According to HSE06 (partly with r2SCAN force constants) + T-matrix and Boltzmann transport, an Au-for-Ga substitution in wurtzite gallium(III) nitride (charge state +1, 3 unpaired electrons, free-carrier scattering neglected, directionally averaged) (remark: the same calculation in r2SCAN missed its lab check on dopants that give free carriers; the defect's scattering is probably a little low; leaves out scattering by the defect's spin or reorientation; from a small supercell, whose images affect the defect strongly) has a critical defect concentration for a 10% drop in κL at 300 K of 2.3e+18 cm^-3 and a critical defect concentration for a 50% drop in κL at 300 K of 4.8e+19 cm^-3.
According to rev-vdW-DF2, the (110) cobalt monosilicide surface in P213 (outer planes as cut: Si/Si/CoSi/Co at depths of 0.0/0.4/1.0/1.6 Å) (remark: not checked against measurements) has an electron work function of 4.94 eV. In experiments on CoSi (P213), the work function is 4.87 eV (polycrystal).